ωB97M-V without VV10//ωB97X-D3(BJ) predicts that gaseous GeMe2Br (name: bromodimethylgermanium) has a net dipole moment of 2.75 D.
r2SCAN+rVV10 gives a surface Zr atom (bonded to 6 O, and to N of the adsorbate; 1.5 Å below the adsorbate-free surface's top heavy atom; one of 2 alike) beside the adsorbed product of the step O-H* + Zr(NMe2)4 → O-Zr(NMe2)3* + HNMe2 on monoclinic ZrO2(-111) hydroxylated to 4.5 bridged OH groups/nm² (at a coverage of 0.75/nm²) (remark: the product may have lower forms) a minimum Zr–O bond length of 2.08 angstrom, a maximum Zr–O bond length of 2.31 angstrom and a distance from surface Zr to the bonded N atom of the adsorbate of 2.41 angstrom.